Simulation summary

CdCuAgGeS$_{4}$ (No. 82) | r2SCAN | ρ$_{calc}$ 4.726 g/cc | nearest-neighbor distance averaged over all atoms 2.328 angstrom | cell parameter a 5.611 angstrom | c lattice constant 10.82 angstrom | avg. distance from S to its 4 NNs 2.409 angstrom
Ti2Ga (Cmcm) | r2SCAN | ρ$_{calc}$ 5.689 g/cc | nearest-neighbor distance averaged over all atoms 2.726 angstrom | cell parameter a 3.033 angstrom | lattice parameter b 13.96 angstrom | c lattice constant 4.561 angstrom | Ga-site bond length averaged over the 12 nearest neighbours 2.848 angstrom
Hf4N (Pm-3m) | r2SCAN | ρ$_{calc}$ 13.38 g/cc | nearest-neighbor distance averaged over all atoms 2.430 angstrom | cell parameter a 4.487 angstrom | avg. 1NN shell distance (Hf site) 2.863 angstrom
PtV$_{5}$ (No. 65) | r2SCAN | ρ$_{calc}$ 9.286 g/cc | nearest-neighbor distance averaged over all atoms 2.558 angstrom | cell parameter a 4.227 angstrom | lattice parameter b 9.019 angstrom | c lattice constant 4.219 angstrom | Pt-site bond length averaged over the 8 nearest neighbours 2.618 angstrom